DFT results

one vanadium atom on an unsupported 1T-ZrS$_{2}$ monolayer with two sulfur vacancies, one on each side, at the closest possible distance, at the site where it adsorbs; r2SCAN+rVV10 (remark: this method missed its lab check); distance of the atom from the monolayer mid-plane: 2.24 Å